* AlGeHPb in No. 156: PET-OMAD-S (machine-learned potential) (remark: without LO-TO splitting) top zone-centre optical mode 1328 cm⁻¹